According to r2SCAN+rVV10, monoclinic Ni2Sb2Se5 (P2/m) has a maximum local moment m_max of 1.17 μ_B, a magnetic polarization J of 0.01 T and a spin polarization ratio at the Fermi energy (absolute value) of 27 %. According to r2SCAN, rhombohedral Mg2Ta7V2Be32C26 (R3m) has a ρ of 5.95 g cm⁻³, a ΔE vs. competing phases of 25 meV/atom, a cohesive energy Ec of 5.97 eV/atom and a DOS(EF) of 0.08 per eV per atom. According to r2SCAN, a (1 0 1) slab of triclinic Tl2W2O7 (P-1) has a surface energy σ of 0.17 J/m². According to r2SCAN+rVV10, triclinic Cu4AuPO4 (P1) (remark: the magnetic order is undecided) has a net magnetic moment μ of 0.02 μB/atom. At the r2SCAN level, tetragonal FeCuAl2 (P4/mmm) shows a net magnetic moment μ of 0.00 μB/atom. According to HSE06, rhombohedral Cs3K7BaSb4 (R3m) has a computed band gap Eg of 1.41 eV. At the r2SCAN level, tetragonal ScMoN2 (P-4m2) shows a volume per atom of 10.6 Å³ per atom. According to PBEsol, Hf3Co2Pd13Sn2 (C2/m) (remark: the magnetic order is undecided) has a net magnetic moment μ of 0.08 μB/atom. According to r2SCAN+U, BaCo2GeO6 (C2/m) has a net magnetic moment μ of 0.00 μB/atom. At the r2SCAN+rVV10 level, monoclinic FeTa2Te6 (C2/m) shows a formation energy from the elements of -0.31 eV/atom. According to r2SCAN+U, monoclinic Fe8Ti3O18 (C2/m) has a formation energy from the elements of -2.14 eV/atom. According to r2SCAN, MnV2S3 (R-3c) has a rigidity modulus of 57 GPa and a Young's modulus E of 141 GPa. At the r2SCAN level, tetragonal MgCu2Ag (P4mm) shows a net magnetic moment μ of 0.00 μB/atom. At the r2SCAN level, tetragonal MnAs2O4 (P4_2/mbc) shows a bulk modulus B0 of 56 GPa. According to BEEF-vdW, mackinawite (FeS) (P4/nmm) has a ρ of 3.85 g cm⁻³ and a DOS(EF) of 0.17 per eV per atom. Experiment gives it a density of 4.3 g/cm³ (mackinawite, natural mineral, minor Ni, calculated from X-ray cell). At the PBEsol+DMFT at 600 K with a fixed double counting, paramagnetic level, orthorhombic YFeSi (Pnma) (double counting: fixed, bands: pbesol, kelvin: 600) shows a DMFT bandgap Eg in the PM phase of 0.0 eV, a DFT+DMFT mass enhancement factor of 2.49, a γ_DMFT per f.u. of 30.9 mJ/(mol K²), a maximum single-axis long-lived local moment of the paramagnetic phase from DMFT of 1.32 μ_B and a largest DMFT instantaneous on-site magnetic moment (z component) of 2.13 μ_B.